lithium cobalt dioxide (space group C2/m, #12)
functional: HSE
computed least direct gap: 1.85 eV

cobalt nickel hydride (CoNi3H) (space group Pm-3m, #221)
functional: GGA-PBEsol
net magnetic moment: 0.63 μB per atom

C1 Hf2 O2 (space group P-3m1, #164)
functional: HSE
computed band gap: 1.55 eV

sodium stannite (space group C2/m, #12)
functional: GGA-PBE
net magnetic moment: 0.00 μB per atom

Ba2 Cd1 Cl2 Te2 (space group P-4m2, #115)
functional: r²SCAN+rVV10
net magnetic moment: 0.00 μB per atom

Ra-Ca-Sn compound RaCaSn (space group P4/nmm, #129)
functional: r²SCAN
formation energy: -0.75 eV per atom

lutetium hafnium oxide (Lu2Hf3O9) (space group Cm, #8)
functional: GGA-PBE
volume: 12.4 Å³ per atom

Cu2PdCl4 (space group C2/m)
functional: r²SCAN+rVV10
density: 4.34 g/cm³
energy above competing phases: 36 meV/atom
cohesive energy: 3.22 eV/atom

barium chromium selenide (BaCrSe3) (space group P21/c, #14)
functional: r²SCAN+rVV10
formation energy: -1.35 eV per atom

NdMg5Pt3 (space group Amm2)
functional: r²SCAN
density: 7.96 g/cm³
energy above competing phases: 29 meV/atom
states at Fermi level: 0.43 per eV per atom

cesium potassium mercury fluoride (CsKHg2F6) (space group Fm-3m, #225)
functional: r²SCAN
shear modulus: 17 GPa
Young's modulus: 46 GPa

indium tribromide (space group C2/m, #12)
functional: GGA-PBE
density: 3.89 g/cm³
energy above competing phases: -239 meV/atom
cohesive energy: 2.46 eV/atom
experimental value: InBr3 (monoclinic, C2/m): density = 4.74 g/cm³

Na2BiO3 (space group C2)
functional: r²SCAN
electronic permittivity by r2SCAN: 4.20

Cl4 Ir1 O1 Tl1 (space group C2/m, #12)
functional: vdW-DF3-opt2
formation energy: -0.84 eV per atom

silver copper oxide (Ag2Cu2O5) (space group P42/m, #84)
functional: r²SCAN
net magnetic moment: 0.00 μB per atom

barium lead sulfide (Ba3PbS4) (space group Pmmm, #47)
functional: r²SCAN+rVV10
formation energy: -1.99 eV per atom

cesium nickel palladium fluoride (Cs2NiPdF6) (space group Fm-3m, #225)
functional: r²SCAN+U
formation energy: -2.37 eV per atom

Sb2 Si1 Zr6 (space group P-62m, #189)
functional: GGA-PBE
formation energy: -0.73 eV per atom

Zr-Sn compound Zr7Sn (space group Pm-3, #200), spin-restricted
functional: r²SCAN
volume: 22.8 Å³ per atom

Cs2AgO (space group C2/m)
functional: HSE
computed least direct gap: 1.72 eV

HfMoO4(TeO3) (space group R3)
functional: r²SCAN
volume: 19.2 Å³ per atom

lanthanum nickel iodide (La2Ni2I) (space group Cmmm, #65)
functional: r²SCAN
computed band gap: 0.00 eV

potassium manganese iron fluoride (K2MnFeF6) (space group Immm, #71)
functional: r²SCAN+U
largest atomic moment: 4.22 μB
magnetisation: 0.08 T
lead of parallel spins over the best other order: -38 meV per magnetic atom

Y-Co-Cu compound Y2Co15Cu2 (space group C2/m, #12)
functional: r²SCAN
largest atomic moment: 1.96 μB
magnetisation: 1.21 T
size of the spin polarisation at Fermi level: 55 %
lead of parallel spins over the best other order: 100 meV per magnetic atom

magnesium nickel oxide (MgNiO2) (space group P4/mmm, #123)
functional: r²SCAN+U+rVV10
volume: 9.1 Å³ per atom

Ag2 Ba2 Co1 O2 Se2 (space group I4/mmm, #139)
functional: r²SCAN
density: 6.80 g/cm³
energy above competing phases: 60 meV/atom
cohesive energy: 4.30 eV/atom

barium lanthanum copper sulfide (BaLaCuS3) (space group Cmcm, #63)
functional: GGA-PBE
computed band gap: 1.38 eV

As1 Cs1 Mg1 O4 (space group P21/c, #14)
functional: r²SCAN
volume: 18.5 Å³ per atom

potassium zinc thallium antimonide (KZn4TlSb4) (space group Pmc21, #26)
functional: r²SCAN
formation energy: -0.17 eV per atom

lithium zinc orthosilicate (space group Pc, #7)
functional: GGA-PBE
formation energy: -2.29 eV per atom

Li-Y-Bi compound Li3YBi2 (space group P-3m1, #164)
functional: r²SCAN+rVV10
density: 6.52 g/cm³
energy above competing phases: -18 meV/atom
cohesive energy: 3.19 eV/atom

nickel aluminum silicide (Ni4Al4Si) (space group P-4c2, #116), spin-restricted
functional: r²SCAN
density: 5.11 g/cm³
cohesive energy: 4.52 eV/atom
states at Fermi level: 0.252 per eV per atom